First-principles data

| crystal | system | method | remark | zero-point energy contribution to the forward reaction barrier for hydrogen (¹H) [eV] | zero-point vibrational energy (ZPVE) correction to the forward barrier height, deuterium case [eV] | ZPE correction to the reverse activation energy (H) [eV] | ΔZPE of the reverse barrier with deuterium [eV] | zero-point energy of the products minus that of the reactants, with hydrogen [eV] | difference in zero-point energy between products and reactants, with deuterium [eV] |
|---|---|---|---|---|---|---|---|---|---|
| oxygen vacancy (V_O) close to the interface between amorphous Al2O3 and amorphous InGaZn4O7 | 0.2 Å into the amorphous InGaZn4O7 from interface 2, total charge +1, reaction: H in the O vacancy → the vacancy + H on a nearby anion | r2SCAN | one path at one site in one model; may include a change elsewhere in the stack; the end differs between HSE06 and r2SCAN; only H's modes are counted; not checked against measurements | -0.060 | -0.042 | -0.213 | -0.151 | 0.153 | 0.109 |